* Ca2GaGeP (P21/m, no. 11): HSE06 with spin–orbit coupling Seebeck coefficient α (undoped, direction of maximum σ, T = 300 K) 318 uV/K, Seebeck coefficient α (undoped, direction of maximum σ, T = 600 K) 168 uV/K, Seebeck coefficient α (undoped, direction of maximum σ, T = 900 K) 118 uV/K, intrinsic thermopower along the second most conductive direction at room temperature -286 uV/K, intrinsic thermopower along the second most conductive direction at 600 K -181 uV/K, intrinsic thermopower along the second most conductive direction at 900 K -133 uV/K
* HgGeSe (P3m1, no. 156): r2SCAN and r2SCAN+rVV10 maximum polar LO phonon wavenumber 276 cm-1
* C5H8AgBrN2 (C2/m, no. 12): r2SCAN+rVV10 (remark: has imaginary modes; without LO-TO splitting) maximum zone-center phonon frequency (no LO-TO splitting) 3233 cm-1
* monoclinic K2SnCl6, electrons in the conduction band: HSE06 with spin–orbit coupling absolute Seebeck coefficient S(T = 600 K) at doping level N = 1e+18 cm⁻³ -528 uV/K, absolute Seebeck coefficient S(T = 600 K) at doping level N = 1e+19 cm⁻³ -332 uV/K, absolute Seebeck coefficient S(T = 600 K) at doping level N = 1e+20 cm⁻³ -153 uV/K, absolute Seebeck coefficient S(T = 600 K) at doping level N = 1e+21 cm⁻³ -35 uV/K
* Hg6Si2O7 (C2/m), at 300 K: r2SCAN frequency below which phonons contribute 50% of κL 34 cm-1, frequency below which phonons contribute 90% of κL 174 cm-1
* Mg6CoMnO8 (P4/mmm, no. 123): HSE06 electronic dielectric constant 3.46, refractive index (RI) 1.86, linear birefringence 0.013, normal-incidence reflectance below the band gap 0.091, electronic part of the polarisability (αel) 16.5 Å³ per formula unit
* β-AuSe (C2/m, no. 12): HSE06 with spin–orbit coupling S_undoped(300 K) -105 uV/K, S_undoped(600 K) -75 uV/K, S_undoped(900 K) -63 uV/K
* Mn3Rh2Se8 (C2/m, no. 12): HSE06 electronic dielectric constant 16.4, refractive index (RI) 4.05, linear birefringence 1.607, normal-incidence reflectance below the band gap 0.364, electronic part of the polarisability (αel) 56.5 Å³ per formula unit